Simulation summary

Y2MgNi4Ga3 in P-4m2 was studied in r2SCAN meta-GGA, where its mean Bader basin volume (Y) equals 15.6 Å³, its mean Bader basin volume (Mg) equals 5.9 Å³, its mean Bader basin volume (Ni) equals 18.4 Å³ and its mean Bader basin volume (Ga) equals 18.0 Å³. Within r2SCAN meta-GGA, PtFe3Ta2 in P63/mmc, No. 194 is found to have a mean Bader basin volume (Ta) of 15.1 Å³, a mean Bader basin volume (Fe) of 12.0 Å³ and a mean Bader basin volume (Pt) of 19.6 Å³. Rh2YP in Cmcm, No. 63 was studied in r2SCAN meta-GGA, where its mean Bader basin volume (Y) equals 14.5 Å³, its mean Bader basin volume (Rh) equals 19.2 Å³ and its mean Bader basin volume (P) equals 15.1 Å³. Al2Ca3Sb4 in C2/c, No. 15 was studied in r²SCAN+rVV10, where its mean Bader basin volume (Ca) equals 15.6 Å³, its mean Bader basin volume (Al) equals 9.9 Å³ and its mean Bader basin volume (Sb) equals 49.4 Å³. Sr3Pt2Si4 in C2/m was studied in r2SCAN meta-GGA, where its mean Bader basin volume (Sr) equals 19.1 Å³, its mean Bader basin volume (Pt) equals 31.9 Å³ and its mean Bader basin volume (Si) equals 22.0 Å³. ZnCu8Ca3 in R3m, No. 160 was studied in r2SCAN meta-GGA, where its mean Bader basin volume (Ca) equals 13.0 Å³, its mean Bader basin volume (Cu) equals 16.7 Å³ and its mean Bader basin volume (Zn) equals 17.7 Å³. SnWTa14 in Cmmm, No. 65 was studied in r2SCAN meta-GGA, where its mean Bader basin volume (Ta) equals 17.6 Å³, its mean Bader basin volume (W) equals 20.6 Å³ and its mean Bader basin volume (Sn) equals 20.9 Å³. Hg2RbI in Cmcm, No. 63 was studied in r²SCAN+rVV10, where its mean Bader basin volume (Rb) equals 28.5 Å³, its mean Bader basin volume (Hg) equals 32.7 Å³ and its mean Bader basin volume (I) equals 55.2 Å³. Within r2SCAN meta-GGA, LiSbP2O7 in P21, No. 4 is found to have a mean Bader basin volume (Li) of 3.3 Å³, a mean Bader basin volume (Sb) of 17.6 Å³, a mean Bader basin volume (P) of 2.9 Å³ and a mean Bader basin volume (O) of 17.3 Å³. Within r2SCAN meta-GGA, Y2ScAgO in P4/mmm is found to have a mean Bader basin volume (Y) of 17.3 Å³, a mean Bader basin volume (Sc) of 14.2 Å³, a mean Bader basin volume (Ag) of 38.1 Å³ and a mean Bader basin volume (O) of 12.6 Å³. AlTi4N2 in Cmcm, No. 63 was studied in r2SCAN meta-GGA, where its mean Bader basin volume (Ti) equals 10.6 Å³, its mean Bader basin volume (Al) equals 21.3 Å³ and its mean Bader basin volume (N) equals 11.9 Å³. NiCoLa in P-6m2, No. 187 was studied in r2SCAN meta-GGA, where its mean Bader basin volume (La) equals 21.9 Å³, its mean Bader basin volume (Co) equals 18.1 Å³ and its mean Bader basin volume (Ni) equals 18.2 Å³. In2HgNa2I6 in P-1, No. 2 was studied in r²SCAN+rVV10, where its mean Bader basin volume (Na) equals 11.2 Å³, its mean Bader basin volume (Hg) equals 37.2 Å³, its mean Bader basin volume (In) equals 25.0 Å³ and its mean Bader basin volume (I) equals 54.8 Å³. Within r²SCAN+U, Cu2Tl2KF7 in I4/mmm, No. 139 is found to have a mean Bader basin volume (K) of 17.4 Å³, a mean Bader basin volume (Tl) of 28.4 Å³, a mean Bader basin volume (Cu) of 8.5 Å³ and a mean Bader basin volume (F) of 13.2 Å³. Mg17PdGa11 in Cm was studied in r2SCAN meta-GGA, where its mean Bader basin volume (Mg) equals 8.1 Å³, its mean Bader basin volume (Pd) equals 40.8 Å³ and its mean Bader basin volume (Ga) equals 33.7 Å³. Within r²SCAN+rVV10, C10H8ClMnN3O2 in P-1, No. 2 is found to have a mean Bader basin volume (Mn) of 11.2 Å³, a mean Bader basin volume (C) of 9.5 Å³, a mean Bader basin volume (O) of 17.5 Å³, a mean Bader basin volume (N) of 12.1 Å³, a mean Bader basin volume (H) of 6.2 Å³ and a mean Bader basin volume (Cl) of 32.1 Å³.